Calculated properties

Crystal & Symmetry & Case & measured & Theory & Remark & Result \\
\hline
C5H4P2O3Te2 & P-1 & - & - & HSE06+D3(BJ) & - & computed bandgap energy 1.84 eV \\
NaCaIrH6 & P4_2/mmc, #131 & - & - & r2SCAN & doubtful & conduction-band effective mass 0.54 m0 \\
GeSe2 & Fdd2, #43 & under biaxial strain of +1.2% in the (100) plane & unstrained GeSe2 (P21/c): band gap 2.5 eV (crystalline) & HSE06 & - & computed E_g^dir 2.614 eV \\
TaAg5 & P4/mmm, #123 & - & - & r2SCAN & - & mean atomic volume 17.3 Å³ per atom \\
Ni2AuCuN & P4/mmm, #123 & - & - & PET-OMat-S (machine-learned potential) & - & formation energy per atom -0.01 eV per atom \\
Co2RuNi2Al5 & P4mm, #99 & -3% strain applied along the [001] axis & - & N12 & - & mean atomic volume 11.6 Å³ per atom \\
Be3Zn3Se4Te2 & P3m1, #156 & - & - & PBEsol & - & direction-averaged hole mass m_h (harmonic mean) 0.324 m0 \\
Ta2Nb2VN5 & P-6m2, #187 & - & - & WC & doubtful: it includes the strain energy of another functional's geometry & formation energy per atom -1.52 eV per atom \\
SrMgAuSi2 & I-4m2, #119 & - & - & PBEsol & - & mean atomic volume 20.1 Å³ per atom \\
Pd3Sb & Pm-3m & - & - & HSE06 & - & mean atomic volume 16.2 Å³ per atom \\
Ti5Ru3 & P4/mmm, #123 & under biaxial strain of +1.6% in the (100) plane & - & r2SCAN & - & c lattice constant 12.88 angstrom; density ρ 7.358 g/cm³; average nearest-neighbor distance ⟨d_NN⟩ 2.661 angstrom; shortest Ru–neighbor distance in the first coordination shell 2.656 angstrom; d_max from Ru to its first coordination shell 2.678 angstrom; lattice strain Δd/d_0 of the (100) planes -0.784 % \\
Pt7Ag & Fm-3m, #225 & - & - & PBEsol & without LO-TO splitting & maximum zone-center phonon frequency (no LO-TO splitting) 218 cm^-1 \\
FeCo2Ge4 & C2/m & +2.4% biaxial strain in the (001) plane & - & BEEF-vdW & - & net magnetization 0.16 μB/atom \\
HfV3C3Si & R3m, #160 & in the unit cell of HfTa3C3Si & - & HSE06 & - & density of states within about 0.2 eV of the Fermi energy 0.517 states/eV per atom \\
Na2CoSe2 & Ibam, #72 & 120° spin spiral & - & PBEsol & - & average nearest-neighbor distance ⟨d_NN⟩ 2.594 angstrom \\
Hf3ScBi2As2 & P3m1, #156 & - & - & PBEsol & - & mean atomic volume 22.1 Å³ per atom \\
CrZn12 & Im-3, #204 & - & - & HSE06 & not the ground state; doubtful & mean atomic volume 15.9 Å³ per atom \\
B3 BeS & - & under biaxial strain of +2% in the (001) plane & - & TPSS & - & direction-averaged hole mass m_h (harmonic mean) 0.496 m0 \\
Hf4ZrCo5 & P4/mmm, #123 & - & - & r2SCAN & - & formation energy per atom -0.43 eV per atom \\
Pd2CoSn & F-43m & - & - & AM05 & - & net magnetization 0.32 μB/atom \\
MnS6F2 & C2/m, #12 & alternating spin-up and spin-down (010) planes & - & r²SCAN+rVV10 & - & net magnetization 0.00 μB/atom \\
RbPbP & P63mc & - & - & HSE06 & - & computed E_g^dir 0.957 eV; direction-averaged hole mass m_h (harmonic mean) 0.452 m0 \\
Co3Ni & R-3m & - & - & PBEsol & - & net magnetization 1.41 μB/atom \\
Ti3ZrBi2P2 & P-6m2, #187 & P3m1 ordering, 23% unlike pairs & - & PBEsol & doubtful: a label or description may not fit the structure that was computed & density of states within about 0.4 eV of the Fermi energy 0.520 states/eV per atom; energy per atom referenced to the P3m1-ordered phase with 27% unlike pairs 1.856 meV per atom \\